Task: estimate the r²SCAN+rVV10 result for a Cl atom (bonded to W, and to Ru of the surface) of intact adsorbed WOCl4 on 0.25 ML O(hcp)/Ru(0001)-(2×2) (at a coverage of 0.99/nm²) (remark: at best metastable, as a reacted form is lower).
Answer: bond length Cl-W 2.62 Å, bond length Cl-Ru (to the surface) 2.48 Å and height above the adsorbate-free surface's top heavy atom 1.3 Å

Task: estimate the r²SCAN+rVV10 result for a Cl atom (in Cl4W; bonded to W, and to Cu of the surface; one of 4 alike) of the adsorbed product of the step WCl5 → WCl4* + Cl* on Cu(100) (clean surface) (at a coverage of 0.99/nm²) (remark: may be in another magnetic state; the product may have lower forms).
Answer: bond length Cl-W 2.39 Å, bond length Cl-Cu (to the surface) 2.33 Å and height above the adsorbate-free surface's top heavy atom 2.5 Å

Q: What does r²SCAN+rVV10 give for a Cl atom (in CH3Cl3W; bonded to W; accepting an H bond from O; one of 3 alike) of the adsorbed product of the step O-WCl4* + AlMe3 → O-WMeCl3* + AlMe2Cl (earlier: WCl5 binds at O-H and loses Cl as HCl) on α-cristobalite SiO2(101) surface with 4.9 single silanol groups per nm² (at a coverage of 0.61/nm²) (remark: the product may have lower forms)?
A: The bond length Cl-W is 2.36 Å, the hydrogen-bond length from H to its acceptor (accepted from O) is 2.08 Å and the height above the adsorbate-free surface's top heavy atom is 1.7 Å.

Task: estimate the r²SCAN+rVV10 result for a Cl atom (in Cl4W; bonded to W) of the adsorbed product of the step WCl5 → WCl4* + Cl* on bare Pd(111) (coverage 0.95 per nm²) (remark: the product may have lower forms).
Answer: bond length Cl-W 2.30 Å and height above the adsorbate-free surface's top heavy atom 2.9 Å